Formula  Space group  Functional  Result
C8H24N4O20P4  P-1, #2  r2SCAN+rVV10 shifted to the HSE06 gap  589 nm refractive index along an indicatrix axis inclined at 39° to a 1.54; refractive index at 38° from [001] at a wavelength of 589 nm 1.57; index of refraction at 50° to the b-axis for a wavelength of 589 nm 1.58
Al3Ni12W  P4/mmm, #123  r2SCAN  density of states at the Fermi level with spin-orbit coupling 0.36 per eV per atom; cohesive energy per atom with spin-orbit coupling (SOC) 4.91 eV per atom
C12H17OP  P21, #4  r2SCAN+rVV10 shifted to the HSE06 gap  n_b(589 nm) 1.66; 589 nm refractive index along an indicatrix axis inclined at 19° to a 1.71; refractive index at 29° from [001] at a wavelength of 589 nm 1.80
HfCu2Se2S  C2/m, #12  r2SCAN shifted to the HSE06 gap  589 nm refractive index along an indicatrix axis inclined at 19° to a 3.29; n_b(589 nm) 3.36; refractive index at 25° from [001] at a wavelength of 589 nm 3.60
BaLaPd2Sb2  P-3m1  r2SCAN+rVV10  L* value 68; CIELAB a* (+ red, − green) 9; color parameter b* 11; CIELAB chroma C* 14
La2Zn2In3  Cmcm  r2SCAN  optical dielectric constant (real part, 633 nm) -0.66; imaginary part of the dielectric constant at a wavelength of 633 nm 27
C4H2N2NiO5S  P21, #4  r2SCAN+rVV10  calculated E_g^dir 2.35 eV
PdMnBaAs2  I-4m2, #119  r2SCAN  occupation n_4s per As atom 1.7; mean energy of the filled arsenic 4s states measured from the Fermi level -11.13 eV; occupation n_4p per As atom 4.2; mean energy of the filled arsenic 4p states measured from the Fermi level -3.10 eV
PdSr3Si2  P21/c, #14  r2SCAN  hull distance 78 meV/atom; E_coh 3.69 eV per atom; ρ 4.09 g cm⁻³
Ga6AgSc  Cmmm, #65  r2SCAN  L* value 90; CIELAB a* (+ red, − green) 0.00; color parameter b* 2; CIELAB chroma C* 2
AgLaSrTe2Se  Cmcm, #63  r2SCAN + SOC  r²SCAN bandgap including SOC 1.23 eV
C19H16ClNO2  P-1, #2  r2SCAN+rVV10 shifted to the HSE06 gap  RI (long-wavelength limit) 1.82; ion-clamped dielectric constant 3.31; real part of the complex refractive index at 589 nm 1.89; Δn (long-wavelength limit) 0.344; optical birefringence at 589 nm 0.411; Abbe's number 15
Tl3Cr2Cl7  I4/mmm  r2SCAN+U+rVV10  density of states at the Fermi energy 0.16 per eV per atom
CrP5O15  P21/m, #11  r2SCAN+U+rVV10  cell volume per atom 13.5 A^3/atom
Ag3SnTe4  I-42m  r2SCAN+rVV10  cell volume per atom 32.1 A^3/atom
Tl2HgBr2Cl2  C2/m  r2SCAN+rVV10 shifted to the HSE06 gap  RI (long-wavelength limit) 2.18; ion-clamped dielectric constant 4.76; real part of the complex refractive index at 589 nm 2.31; Δn (long-wavelength limit) 0.094; optical birefringence at 589 nm 0.132; E_onset (direct absorption, α = 1/μm) 2.81 eV